First-principles data

* a-WO₃ surface (4.1 OH nm⁻²) representing the native oxide of tungsten, reaction [C2H3O2]* + MoO2Cl2 → Cl* + [C2H3O2]MoO2Cl at a full inhibitor layer of acetic acid (bound by AcOH + OH* → C2H3O2* + H2O; 3.4 per nm²), lateral cell area 1.46 nm², under 10 Pa of gas: transition-state theory on rev-vdW-DF2//r2SCAN+rVV10 (remark: not checked against measurements; one patch of a glass that a learned potential made; with estimated vibrations) log10 of the net rate per site in s⁻¹ at 250 °C, ignoring competing reactions -14.7, log10 of the net rate per site in s⁻¹ at 400 °C, ignoring competing reactions -11.6, log10 of the net rate per site in s⁻¹ at 550 °C, ignoring competing reactions -9.6
* amorphous Ga-Zn oxide (Ga:Zn = 5:1), Ga atom (bonded to 4 O at 1.84 to 1.87 Å) (the lower in coupling of 2 such), defect-free, quenched sample 2: r²SCAN (remark: such values missed their lab check; a learned potential made the glass; the sign means little, as η is near 1) ⁷¹Ga quadrupole coupling constant (C_Q) 11.1 MHz, EFG tensor asymmetry 0.99
* Al(C₂H₅)₃ on the mixed aluminum/rhodium-terminated RhAl (110) surface: optB88-vdW//rev-vdW-DF2 (remark: the same calculation in rev-vdW-DF2 missed its lab check) adsorption energy E_ads (negative = bound) -1.72 eV, reaction energy of formation from solid aluminum, gaseous CH₄ and gaseous H₂ 2.48 eV
* the gas-phase dissociation CClBrI → CBrI + Cl: CCSD(T)//ωB97X-D3(BJ) (remark: not checked against measurements) dissociation energy at 0 K 2.93 eV
* CH₃CCCCH₂* + O* → CH₃CCCCH* + OH* step on the (110) surface of Mo: optB88-vdW//rev-vdW-DF2 (remark: not checked against measurements) energy change of the surface reaction, each species adsorbed on its own 0.49 eV
* initially bare TiN(100), then modified (N replaced by O: 8.4 per nm²), recoil ejection of Ti from the surface, kick along the outward normal to the Ti atom, which has 2 Ti-N and 3 Ti-O bonds to the surface and lies 0.36 Å below the highest atom, 0.71 nm² cell at 0 K, one trajectory after a recoil of 6.922 eV: r2SCAN molecular dynamics force on Ti at 10.02 fs (positive back toward the surface) 2.10 eV/Å, force on Ti at 21.41 fs (positive back toward the surface) 2.49 eV/Å, force on Ti at 34.43 fs (positive back toward the surface) 2.65 eV/Å, force on Ti at 47.39 fs (positive back toward the surface) 2.05 eV/Å, force on Ti at 67.04 fs (positive back toward the surface) 1.18 eV/Å, force on Ti at 86.69 fs (positive back toward the surface) 0.70 eV/Å
* one Zr atom on free-standing graphene with a six-atom hole (one ring): rev-vdW-DF2 on r2SCAN+rVV10 geometries (remark: the same calculation in r2SCAN+rVV10 missed its lab check) maximum binding energy over all sites, relative to the free atom (positive = bound) 11.14 eV, energy at the global minimum site vs. adatom on the pristine sheet -8.99 eV
* Si₀.₅Ge₀.₅(100)(2×1) surface with one hydrogen atom bonded to each end of every dimer, C atom (in C5H11O2; bonded to 3 H and C; one of 3 alike) of reacted tBuCOOH (turned into C5H11O2 (with H from the slab, on Si)), adsorption density 0.82 nm⁻²: HSE06 ΔSCF on r2SCAN+rVV10 geometries (remark: not checked against measurements; one random arrangement of the alloy; other products may be lower) core-level C 1s binding-energy shift (relative to C bonded to 3 H and C in gaseous tBuCOOH) -1.00 eV